First-principles data

| compound | space group | system | functional | tensile stress (true) at 10% extension [GPa] |
|---|---|---|---|---|
| Cu | Fm-3m | ordered alloy with Ni substituting for 1 of 16 Cu atoms, neutral Cu15Ni cell of space group Im-3m, uniaxial tension along [110], other stress components relaxed | DFT-PBEsol | 5.38 |